DFT results

the reaction cyclo[CH(O)CHCHCHCH]* → cyclo[CCHCH(O)CHCH]* + H* on Ir(100) by RPBE//rev-vdW-DF2 (remark: not checked against measurements) → ΔE_r (each adsorbed species calculated separately) 0.40 eV
SiH2SiH2* → 2SiH2* step on Si-terminated Mo3Si(110) + 17.7 F/nm², surface cell area 1.35 nm² by optB88-vdW//rev-vdW-DF2 (remark: not checked against measurements; the surface itself rearranges; only a state on top of the layer, and a chemisorbed one may have been missed; the layer rearranges into a higher form than its reference, and a lower one may exist; an adsorbed state may be short-lived) → ΔE_r (each adsorbed species calculated separately) 0.94 eV
surface reaction CH3C(CH2)CH2* → CH3C(CH)CH2* + H* over η2-CuAl(001) (Al/Cu termination, b < c < a setting) by r2SCAN+rVV10//rev-vdW-DF2 (remark: not checked against measurements) → ΔE_r (each adsorbed species calculated separately) 0.63 eV
GaF3(01-12) with one added GaF3 unit, ligand transfer F* + SiCl2(CH3)2 → Cl* + SiFCl(CH3)2, which hands Cl to the added Ga atom (originally bonded to 6 F), 2.01 nm² surface cell by ωB97M-V//r2SCAN+rVV10 (remark: not checked against measurements; the product has a lower form) → overall reaction energy, separated reactants to separated products -0.47 eV